Compound  Symmetry  System  Theory  Remark  Result
Sr2ZnCuO4  Amm2  -  r²SCAN  -  electronic density of states near the Fermi level (within about 0.4 eV) 0.303 states/eV per atom; spin polarization around the Fermi energy -77.13 %; maximum zone-centre vibrational frequency of the computational cell 615.7 cm⁻¹; maximum local spin moment 0.569 Bohr magnetons; ΔH$_{mix}$ relative to SrZnO$_{2}$ (Cmcm) and SrCuO$_{2}$ (Cmcm) 24.29 meV/atom
ordered Sn$_{0.4375}$Si$_{0.5625}$  R3m, #160  -  LDA  -  electronic density of states near the Fermi level (within about 0.4 eV) 0.157 states/eV per atom
CoFe$_{2}$Rh$_{6}$Zr$_{3}$  C2/m, #12  -  r²SCAN  not the ground state  electronic density of states near the Fermi level (within about 0.4 eV) 0.554 states/eV per atom; spin polarization around the Fermi energy -68.72 %; maximum local spin moment 3.376 Bohr magnetons
Al$_{5}$Co  I4/mcm, #140  -  r2SCAN+rVV10  -  electronic density of states near the Fermi level (within about 0.4 eV) 0.289 states/eV per atom
NbBaP$_{2}$O$_{8}$  C2/m, #12  +0.75% strain applied along the [100] axis  GGA-PBEsol  doubtful: a missing or small moment may come from starting with too little spin, or none  electronic density of states near the Fermi level (within about 0.4 eV) 0.518 states/eV per atom
Sc4Te7Se  P1  -  r²SCAN  -  electronic density of states near the Fermi level (within about 0.4 eV) 0.107 states/eV per atom; maximum zone-centre vibrational frequency of the computational cell 247.5 cm⁻¹; ΔH$_{mix}$ relative to ScSe$_{2}$ (C2/m) and ScTe$_{2}$ (C2/m) 19.90 meV/atom
HgCu$_{2}$GeTeS$_{2}$Se  Cm, #8  -  GGA-PBEsol  -  electronic density of states near the Fermi level (within about 0.4 eV) 0.136 states/eV per atom; maximum zone-centre vibrational frequency of the computational cell 317.9 cm⁻¹; ΔH$_{mix}$ relative to Cu$_{2}$HgGeS$_{3}$Se (Cm) and Cu$_{2}$HgGeTe$_{3}$Se (Cm) 24.42 meV/atom
MoNbZrN$_{3}$  P6$_{3}$22, #182  -  PBEsol+SOC  -  electronic density of states near the Fermi level (within about 0.4 eV) 0.322 states/eV per atom
ordered Zr$_{0.5}$Ti$_{1.5}$N  Imma, #74  -  r²SCAN  -  electronic density of states near the Fermi level (within about 0.4 eV) 0.487 states/eV per atom
TiHf$_{3}$Se$_{5}$Te$_{3}$  P3m1, #156  -  HISS+SOC  -  electronic density of states near the Fermi level (within about 0.4 eV) 0.175 states/eV per atom
Rh$_{2}$RuCuZr$_{8}$  I4/mmm, #139  -  r²SCAN  -  electronic density of states near the Fermi level (within about 0.4 eV) 0.737 states/eV per atom
IrTaZr$_{2}$  Cmmm, #65  -  HSE  -  electronic density of states near the Fermi level (within about 0.4 eV) 0.641 states/eV per atom; maximum zone-centre vibrational frequency of the computational cell 219.1 cm⁻¹